First-principles data

Q: What does r²SCAN give for PbAg2Br4 in C2/m?
A: The formation energy is -0.80 eV atom⁻¹.

Q: What does HSEsol give for a (100)-oriented Ta8Ti surface in I4/mmm (4.9 Å film) (remark: doubtful)?
A: The density of states within about 0.2 eV of the Fermi energy is 0.692 states/eV per atom.

Q: What does r2SCAN+D3(BJ) give for ReMo2Se6 in Cm?
A: The density of states within about 0.2 eV of the Fermi energy is 0.430 states/eV per atom.

Q: What does LDA give for a (110)-oriented MnTlCs2Cl6 surface in Fm-3m (11.2 Å film) (remark: doubtful: it includes the strain energy of another functional's geometry)?
A: The surface formation energy is 0.25 J m⁻².

Q: What does PBEsol give for a (110)-oriented Al2NiRh surface in Fm-3m (4.1 Å film) (remark: doubtful)?
A: The E_vac − E_F is 4.83 eV.

Task: estimate the PBEsol result for GaCuPdCa in R3m.
Answer: density of states within about 0.2 eV of the Fermi energy 0.465 states/eV per atom, ⟨v_F⟩ 7.143 10⁵ m/s, Voigt–Reuss–Hill shear modulus 28.44 GPa, Young's modulus (Voigt–Reuss–Hill average) 73.87 GPa, C11 149.2 GPa and C12 68.33 GPa

Q: What does r²SCAN give for Ba2LiAg3InGe3 in P-4m2?
A: The density of states within about 0.4 eV of the Fermi energy is 0.504 states/eV per atom and the energy of mixing ΔE_mix (reference states: Ba2LiAg3In4 and Ba2LiAg3Ge4, both in space group P-4m2) is -19.45 meV/atom.

Task: estimate the LAK result for a neutral Al vacancy (3-fold site) in PtAl3 in Cmcm (32-atom cell).
Answer: density of states within about 0.4 eV of the Fermi energy 0.297 states/eV per atom

Q: What does HSE06 give for Zn8Mg12SrBa in P-6m2?
A: The computed energy band gap is 0.00 eV.

Q: What does HSE06 give for the (100) surface of Zr6B2CS3 in C2/m (15.0 Å film) (remark: doubtful: it includes the strain energy of another functional's geometry)?
A: The surface formation energy is 1.28 J m⁻².

Task: estimate the r2SCAN+rVV10 result for Pt6PdNiGe4 in Pm.
Answer: density of states within about 0.4 eV of the Fermi energy 0.246 states/eV per atom

Q: What does HISS give for a (001)-oriented VNaF4 surface in P21/c (3.7 Å film) (remark: doubtful: it includes the strain energy of another functional's geometry)?
A: The surface formation energy is 0.40 J m⁻².